Computed values

* GaAs(110):OH,H (one OH per top Ga, one H per top As), etch step *AsH + HCl(g) → Cl (on 1 Ga) + *AsH-H (HCl splitting its H-Cl bond), 1.35 nm² slab cell: r2SCAN+rVV10 (remark: the surface is metastable, as it has a lower form) new As–H bond length in the product 1.50 Å